First-principles data

PET-MAD-S 1.6 (machine-learned potential) gives Al1 In1 N3 Sc1 [P3m1] an elastic constant C44 of 123.6 GPa, a Poisson's ratio (Hill average) of 0.244, a longitudinal speed of sound in a polycrystal of 8.185 km/s, a transverse speed of sound in a polycrystal of 4.765 km/s and an elastic Debye temperature of 714.4 K.
PET-OMat-S+D3(BJ) (machine-learned potential) predicts that As2 Cr1 [P-6m2] has an elastic constant C44 of 60.42 GPa, a Poisson's ratio (Hill average) of 0.295, a longitudinal speed of sound in a polycrystal of 4.606 km/s, a transverse speed of sound in a polycrystal of 2.483 km/s and an elastic Debye temperature of 323.3 K.
PET-MAD-S 1.6+D3(BJ) (machine-learned potential) predicts that I4 K2 Se1 [I4/mmm] has an elastic constant C44 of 5.26 GPa, a Poisson's ratio (Hill average) of 0.257, a longitudinal speed of sound in a polycrystal of 2.294 km/s, a transverse speed of sound in a polycrystal of 1.311 km/s and an elastic Debye temperature of 125.7 K.
PET-OMat-S (machine-learned potential) predicts that Ir1 Pr1 Si1 [P4/nmm] has an elastic constant C44 of 53.65 GPa, a Poisson's ratio (Hill average) of 0.158, a longitudinal speed of sound in a polycrystal of 4.017 km/s, a transverse speed of sound in a polycrystal of 2.559 km/s and an elastic Debye temperature of 303.3 K.
PET-OMat-S (machine-learned potential) gives Mg3 Pd4 Ta1 [P4/mmm] an elastic constant C44 of 69.92 GPa, a Poisson's ratio (Hill average) of 0.324, a longitudinal speed of sound in a polycrystal of 4.350 km/s, a transverse speed of sound in a polycrystal of 2.220 km/s and an elastic Debye temperature of 292.6 K.
Stillinger-Weber (force field) predicts that Cd6 S3 Se2 Te1 [P-4m2] has an elastic constant C44 of 37.50 GPa, a Poisson's ratio (Hill average) of 0.254, a longitudinal speed of sound in a polycrystal of 4.259 km/s, a transverse speed of sound in a polycrystal of 2.447 km/s and an elastic Debye temperature of 269.2 K.
EAM (force field) gives Ni5 Pd1 [R32] an elastic constant C44 of 47.30 GPa, a Poisson's ratio (Hill average) of 0.325, a longitudinal speed of sound in a polycrystal of 5.037 km/s, a transverse speed of sound in a polycrystal of 2.566 km/s and an elastic Debye temperature of 376.6 K.
PET-OMat-S (machine-learned potential) predicts that In1 Ta8 [I4/mmm] has an elastic constant C44 of 85.46 GPa, a Poisson's ratio (Hill average) of 0.349, a longitudinal speed of sound in a polycrystal of 3.972 km/s, a transverse speed of sound in a polycrystal of 1.912 km/s and an elastic Debye temperature of 241.1 K.
MACE-MPA-0 (machine-learned potential) gives Ag1 Ni1 Ru2 [P4mm] an elastic constant C44 of 76.92 GPa, a Poisson's ratio (Hill average) of 0.288, a longitudinal speed of sound in a polycrystal of 4.921 km/s, a transverse speed of sound in a polycrystal of 2.684 km/s and an elastic Debye temperature of 368.5 K.
PET-OMat-S (machine-learned potential) predicts that Ir1 Na1 Se2 [R3m] has an elastic constant C44 of 9.44 GPa, a Poisson's ratio (Hill average) of 0.305, a longitudinal speed of sound in a polycrystal of 3.493 km/s, a transverse speed of sound in a polycrystal of 1.851 km/s and an elastic Debye temperature of 222.0 K.
PET-MAD-S 1.6 (machine-learned potential) predicts that In2BP3 [I-4m2] has an elastic constant C44 of 50.39 GPa, a Poisson's ratio (Hill average) of 0.289, a Vickers hardness (empirical estimate) of 6.374 GPa, a longitudinal speed of sound in a polycrystal of 5.601 km/s, a transverse speed of sound in a polycrystal of 3.051 km/s and an elastic Debye temperature of 371.1 K.
MACE-MPA-0 (machine-learned potential) predicts that Sn1 Zr2 [I4/mmm] has an elastic constant C44 of 76.88 GPa and a Poisson's ratio (Hill average) of 0.350.
LDA predicts that MgAgP [P4/nmm] has an elastic constant C44 of 40.50 GPa, a Poisson's ratio (Hill average) of 0.327, a longitudinal speed of sound in a polycrystal of 5.174 km/s, a transverse speed of sound in a polycrystal of 2.623 km/s and an elastic Debye temperature of 341.8 K.
PET-MAD-S 1.6 (machine-learned potential) gives Al1 B1 Li2 Se4 [I-4] an elastic constant C44 of 35.97 GPa, a Poisson's ratio (Hill average) of 0.270, a longitudinal speed of sound in a polycrystal of 4.614 km/s, a transverse speed of sound in a polycrystal of 2.588 km/s and an elastic Debye temperature of 312.7 K.
SevenNet-l3i5 (machine-learned potential) gives Ni3 Ta4 [P6/mmm] an elastic constant C44 of 42.88 GPa, a highest zone-centre vibration of the computed cell of 295.2 cm⁻¹, a Poisson's ratio (Hill average) of 0.371, a longitudinal speed of sound in a polycrystal of 4.666 km/s, a transverse speed of sound in a polycrystal of 2.116 km/s and an elastic Debye temperature of 289.0 K.
MACE-MPA-0 (machine-learned potential) gives Ag1 O1 S1 Y1 [R-3m] an elastic constant C44 of 49.49 GPa, a Poisson's ratio (Hill average) of 0.307, a longitudinal speed of sound in a polycrystal of 4.733 km/s, a transverse speed of sound in a polycrystal of 2.497 km/s and an elastic Debye temperature of 318.2 K.
MACE-MPA-0 (machine-learned potential) predicts that AgFeI4 [I-4] (remark: not the ground state) has an elastic constant C44 of 5.16 GPa, a Poisson's ratio (Hill average) of 0.238, a longitudinal speed of sound in a polycrystal of 1.555 km/s, a transverse speed of sound in a polycrystal of 0.911 km/s and an elastic Debye temperature of 86.04 K.
EAM (force field) predicts that Co3 Ti4 W1 [P4/mmm] has an elastic constant C44 of 91.73 GPa, a Poisson's ratio (Hill average) of 0.346, a longitudinal speed of sound in a polycrystal of 5.270 km/s, a transverse speed of sound in a polycrystal of 2.557 km/s and an elastic Debye temperature of 347.4 K.
r²SCAN gives Ge5 S5 Sn1 Te1 [P3m1] (remark: doubtful: it relaxed to a cell whose proportions differ from the given one's by over 8%) an elastic constant C44 of 8.26 GPa, a Poisson's ratio (Hill average) of 0.286, a longitudinal speed of sound in a polycrystal of 2.626 km/s, a transverse speed of sound in a polycrystal of 1.437 km/s and an elastic Debye temperature of 161.3 K.
SevenNet-0 (machine-learned potential) predicts that Ba1 O1 Sb2 Sr3 [I4mm] has an elastic constant C44 of 13.75 GPa, a Poisson's ratio (Hill average) of 0.295, a longitudinal speed of sound in a polycrystal of 3.414 km/s, a transverse speed of sound in a polycrystal of 1.839 km/s and an elastic Debye temperature of 191.5 K.
PBEsol predicts that Cs2NaScH6 [Fm-3m] has an elastic constant C44 of 19.56 GPa, a Poisson's ratio (Hill average) of 0.214, a longitudinal speed of sound in a polycrystal of 3.547 km/s, a transverse speed of sound in a polycrystal of 2.140 km/s and an elastic Debye temperature of 271.5 K.
MACE-MPA-0 (machine-learned potential) gives Cs3 Nb1 Se3 Te1 [R3m] an elastic constant C44 of 9.88 GPa, a highest zone-centre vibration of the computed cell of 290.7 cm⁻¹, a Poisson's ratio (Hill average) of 0.348, a longitudinal speed of sound in a polycrystal of 2.109 km/s, a transverse speed of sound in a polycrystal of 1.018 km/s and an elastic Debye temperature of 96.72 K.
PET-OMat-S (machine-learned potential) predicts that Ge1 Pd4 Si1 [P4mm] has an elastic constant C44 of 27.11 GPa, a Poisson's ratio (Hill average) of 0.387, a longitudinal speed of sound in a polycrystal of 4.624 km/s, a transverse speed of sound in a polycrystal of 1.984 km/s and an elastic Debye temperature of 268.4 K.
PET-OMat-S (machine-learned potential) predicts that In5 N3 Sb2 [R-3m] has an elastic constant C44 of 11.95 GPa, a Poisson's ratio (Hill average) of 0.356, a longitudinal speed of sound in a polycrystal of 3.631 km/s, a transverse speed of sound in a polycrystal of 1.717 km/s and an elastic Debye temperature of 215.8 K.